Computed values

PET-OMat-S (machine-learned potential) predicts that a neutral vanadium vacancy (Vac_V) in trigonal VMoC (space group No. 156) (27-atom supercell, referenced to the pure elements) has an energy of formation of 3.72 eV.
SCAN+rVV10 gives a neutral Pt vacancy in SrPtAl6 (space group P4/mmm) (32-atom cell, from the pure elements) (remark: doubtful: it includes the strain energy of another functional's geometry) an energy of formation of 4.91 eV.
r2SCAN meta-GGA predicts that a neutral Te vacancy (V_Te) in hexagonal Sc4C2SbTe (space group No. 187) (32-atom supercell, referenced to the pure elements) has an energy of formation of 2.17 eV.
HSE06 hybrid DFT predicts that a neutral Mg vacancy (V_Mg) in cubic Mg6SiO8 (space group No. 225) (60-atom supercell, referenced to the pure elements) (remark: doubtful: it includes the strain energy of another functional's geometry) has an energy of formation of 9.98 eV.